Computed values

Crystal & Space group & Functional & Total magnetic moment per atom [μB/atom] \\
\hline
BaTiF$_6$ & R$\bar{3}$ & r2SCAN meta-GGA & 0.0 \\